Calculated properties

formula	system	method	remark	segregation energy ΔE_seg from a bulk Mo substitutional site (negative if bound) [eV]
Rh at the Σ13 (510)[001] symmetric tilt grain boundary in bcc Mo	substituting on the most open Mo site, one solute atom per 0.76 nm²	r2SCAN	this method missed its lab check	-0.66